According to r2SCAN, orthorhombic Nb5B6 in Cmmm (+1% strain applied along the [010] axis) has an a-axis lattice constant of 3.149 Å, a cell parameter along the b axis of 23.02 Å, a c of 3.295 Å, a mass per unit volume of 7.359 g/cm³, a mean NN distance of 2.102 Å and a shortest B–neighbor distance in the first coordination shell of 1.824 Å.
According to r2SCAN, Ta5Ni in P63/mmc has a 589 nm reflectivity of 59.78 %, an index of refraction at 589 nm of 3.311, a k at 589 nm of 3.787, an index of refraction at 193 nm of 1.955 and a k at 193 nm of 2.737.
At the r2SCAN+D3(BJ) level, triclinic C4Cl4S3 in P-1 (at 4.5 GPa) shows a distance from chlorine to the furthest atom in its first coordination sphere of 2.063 Å and a relative volume change of -18.05 %.
At the PBEsol+SOC level, monoclinic Mg3Y2Co2 in C2/m shows an electronic density of states near the Fermi level (within about 0.2 eV) of 0.770 states/eV per atom.
At the PET-OMat-S (machine-learned potential) level, hexagonal HgScAu in P-62m shows a volume per atom of 20.6 Å^3/atom.
According to r2SCAN+D3(BJ), monoclinic Ti6P3Se4S2 in C2/m (in the Hf6P3Se4S2 lattice) has a calculated Eg of 0.00 eV.
When AgSbS2 (phase not stated) is measured, the formation enthalpy is -103 kJ/mol (298 K, EMF). At the r2SCAN level, alpha-AgSbS2 in C2/c (started as C2) shows a formation energy of -0.27 eV atom⁻¹.
According to DD-r2SCANH, tetragonal Rb2SrF2I2 in I4/mmm (in the Rb2CaF2I2 lattice) has a calculated smallest direct gap of 6.651 eV.
At the MACE-MPA-0+D3(BJ) (machine-learned potential) level, RbGaAsH in P63mc (remark: without LO-TO splitting) shows a highest-frequency Γ mode without LO–TO splitting of 1483 cm⁻¹.
According to PET-MAD-S 1.6+D3(BJ) (machine-learned potential), orthorhombic Li2MgF4 in Cmmm has a volume per atom of 9.8 Å^3/atom.
At the OFR2 level, hexagonal Ti2ZrC in P63/mmc shows a formation energy of -0.54 eV atom⁻¹.
According to r2SCAN, orthorhombic Cd2Hg3S3Se2 in Imm2 has an a-axis lattice constant of 4.263 Å, a cell parameter along the b axis of 4.266 Å, a c of 29.95 Å, a mass per unit volume of 6.590 g/cm³ and a mean NN distance of 2.584 Å.